We ran DFT-r2SCAN on Y3C (R-3c) and found that its theoretical E_gap is 0.00 eV.

We ran GW (G₀W₀@HSE06) on GaAl3Te6 (P1) and found that its theoretical E_gap is 1.51 eV.

When CaLi2 (Fd-3m) is calculated with DFT-HSE06, the theoretical E_gap is 0.00 eV.

We ran DFT-HSE06 on InZn2LaMg (I-4m2) and found that its theoretical E_gap is 0.00 eV.

When HgAg2SiSSe3 (Cm) is calculated with PBEsol+D3(BJ), the theoretical E_gap is 0.00 eV.

When CdBe2SSe2 (Cmc2_1) is calculated with PBE0, the theoretical E_gap is 4.28 eV.

When AlCu2CaS4 (I-42m) (lattice fixed to that of CaAg2AlS4) is calculated with HSEsol+SOC, the theoretical E_gap is 0.00 eV.

When CsCl-type H4NF is calculated with DFT-HSE06, the theoretical E_gap is 8.82 eV.